DFT results

With DFT-HSE06, we obtain for a pair made of substitutional Ba on the Hf site and substitutional Zr on the Hf site (Ba_{Hf}–Zr_{Hf}) in monoclinic HfO2 (charge -1, spin 1/2, about C1 symmetry, nucleus: Zr with 7 O at 1.93 to 2.28 Å, part of the defect, 4.68 Å from the atom with the most spin) (remark: this charge is never the stable one) a ⁹¹Zr nuclear quadrupole coupling constant (NQCC) of 40.4 MHz, a quadrupolar asymmetry parameter η_Q of 0.52 and a Voronoi atomic spin population ρ of 0.000 electrons.
Calculations on a pair made of substitutional C on the O site and substitutional N on the O site (C_{O}–N_{O}) in monoclinic ZrO2 [P2_1/c, No. 14] (charge 0, spin 1/2, on the O site with 4 Zr at a mean 2.21 Å and the O site with 3 Zr at a mean 2.09 Å, about C1 symmetry, nucleus: Zr with 6 O at 2.08 to 2.21 Å and 1 C at 2.46 Å, 3.04 Å from the atom with the most spin) with PBEsol on HSE06 geometries (remark: this charge is never the stable one) yield a ⁹¹Zr nuclear quadrupole coupling constant (NQCC) of -25.9 MHz and a Voronoi atomic spin population ρ of 0.070 electrons.
With DFT-HSE06, we obtain for substitutional Mn on the Hf site (Mn_{Hf}) in HfZrO4 [Pc, No. 7] (polar orthorhombic phase, Hf and Zr in alternate (001) planes, charge -1, spin 2, about C1 symmetry, nucleus: Zr with 7 O at 2.04 to 2.25 Å, 3.37 Å from the atom with the most spin) (remark: not checked against measurements) a ⁹¹Zr nuclear quadrupole coupling constant (NQCC) of -22.9 MHz and a quadrupolar asymmetry parameter η_Q of 0.64.
With PBEsol on HSE06 geometries, we obtain for a pair made of substitutional Zr on the Si site and the Li interstitial (Zr_{Si}–Li_{i}) in alpha-quartz SiO2 [P3_221, No. 154] (charge 0, spin 1/2, about C2 symmetry, nucleus: Zr with 4 O at 1.95 to 2.08 Å, part of the defect and with the most spin) (remark: not checked against measurements) a ⁹¹Zr nuclear quadrupole coupling constant (NQCC) of -53.7 MHz.
With r2SCAN on HSE06 geometries, we obtain for Al on Si's site next to interstitial H in ZrSiO4 [I41/amd] (charge -1, spin 1/2, about C1 symmetry, nucleus: Zr with 8 O at 2.17 to 2.34 Å and 1 H at 2.49 Å, with the most spin) (remark: not checked against measurements; this charge is never the stable one) a ⁹¹Zr nuclear quadrupole coupling constant (NQCC) of -52.0 MHz.
With DFT-HSE06, we obtain for a pair made of substitutional F on the O site and substitutional Zr on the Y site (F_{O}–Zr_{Y}) in C-type Y2O3 (charge -1, spin 1/2, on the Y site with 6 O at a mean 2.28 Å, about C1 symmetry, nucleus: Zr with 5 O at 2.07 to 2.44 Å, part of the defect, 3.94 Å from the atom with the most spin) (remark: not checked against measurements) a ⁹¹Zr nuclear quadrupole coupling constant (NQCC) of -75.3 MHz and a quadrupolar asymmetry parameter η_Q of 0.41.
Calculations on a pair made of substitutional C on the N site and substitutional Zr on the Al site (C_{N}–Zr_{Al}) in wurtzite AlN [P6_3mc, No. 186] (charge +1, spin 1/2, about C3v symmetry, nucleus: Zr with 3 N at 2.04 Å and 1 C at 2.10 Å, part of the defect, 2.1 Å from the atom with the most spin) with DFT-HSE06 yield a ⁹¹Zr nuclear quadrupole coupling constant (NQCC) of -44.9 MHz, a quadrupolar asymmetry parameter η_Q of 0.00, a Voronoi atomic spin population ρ of 0.138 electrons, an integrated s spin density inside the atomic PAW sphere of 0.045 electrons, a l = 1 component of the spin population in the atom's PAW sphere of 0.013 electrons and a d-projected spin magnetization within the atom's PAW sphere of 0.088 electrons.
With r2SCAN on HSE06 geometries, we obtain for a pair made of substitutional Al on the La site and substitutional Zr on the La site (Al_{La}–Zr_{La}) in hexagonal La2O3 (charge 0, spin 1/2, about Cs symmetry, nucleus: Zr with 5 O at 2.05 to 2.34 Å and 1 Al at 3.12 Å, part of the defect and with the most spin) (remark: not checked against measurements; this charge is never the stable one) a ⁹¹Zr nuclear quadrupole coupling constant (NQCC) of -72.6 MHz.